hybrid DFT (HSE06) run on sodium hexafluoroscandate(001) in P2₁/c, 4.1 Å film finished: electron affinity = 1.01 eV
PET-OMat-S (machine-learned potential) run on Zr3In in P63/mmc, neutral Zr-on-In antisite (site 1 of 2), 32-atom cell, Zr-rich finished: defect formation energy = 0.26 eV
rVV10 run on tantalum disulfide in R3̄m, In_Ta defect, 1 in 8 finished: substitution energy = 2.56 eV
TM run on SnPtS4 in P-3m1, neutral Sn interstitial, 36-atom cell finished: computed gap between filled and empty levels = 0.000 eV
DFT (r2SCAN) run on Hf₄CuS₈ in I4̄m2 finished: density of states within about 0.4 eV of the Fermi level = 0.287 states/eV per atom
DFT (PBEsol) run on Zr2Ru3NiGe3 in Amm2 finished: energy of formation = -0.54 eV/atom
HISS run on InNiO3 in R3c, Sn substituting for Ni, 1 in 8 finished: computed widest gap near the Fermi level = 0.846 eV, computed gap between filled and empty levels = 0.745 eV, largest spin moment on one atom = 1.647 μB
DFT (r2SCAN) run on ferric arsenate in P1̄, Vac_O[0] defect (site 2 of 4), 36-atom cell, from the pure elements finished: defect formation energy = 2.58 eV
r2SCAN+rVV10 run on Sc3Pd2Zn7 in C2/m, Ni substituting for Pd, 1 in 6 (remark: doubtful: it includes the strain energy of another functional's geometry) finished: substitution energy = 0.84 eV
r2SCAN+D3(BJ) run on Sc2PdSi2 in P4/mbm, (100) surface, 6.3 Å film finished: surface energy = 2.00 J/m2
DFT (PBEsol) run on Ti2MnCo6As6 in R-3 finished: computed band gap = 0.00 eV
hybrid DFT (HSE06) run on HfZr6In in P-6m2, neutral Zr vacancy (site 2 of 2), 24-atom cell finished: density of states within about 0.4 eV of the Fermi level = 0.708 states/eV per atom
DFT (r2SCAN) run on NbVCrCo in I4/mmm (remark: doubtful) finished: computed band gap = 0.00 eV
r2SCAN+SOC run on LaPdSi2 in Cmcm (remark: doubtful: it includes the strain energy of another functional's geometry) finished: energy of formation = -0.90 eV/atom
hybrid DFT (HSE06) run on chalcopyrite ZnSnP2 in I-42d, Nb substituting for Sn, 1 in 8 finished: computed gap between filled and empty levels = 0.660 eV, net spin moment of the cell = 1 μB, largest spin moment on one atom = 0.668 μB
hybrid DFT (HSE06) run on Ru2Pt2NiAl5 in P4/mmm, (110) surface, 6.4 Å film finished: work function = 4.86 eV